Calculated properties

With r2SCAN, we obtain for InSi23 (No. 223) a crystal density of 2.37 g/cm³, a decomposition energy ΔE_d (compound minus competing phases) of 118 meV atom⁻¹, a cohesive energy of 4.46 eV/atom and a total density of states (TDOS) at E_F of 0.19 per eV per atom.

Calculations on Lu7HfW11SbO48 (P1) with r2SCAN yield a crystal density of 5.29 g/cm³, a decomposition energy ΔE_d (compound minus competing phases) of 28 meV atom⁻¹ and a cohesive energy of 6.64 eV/atom.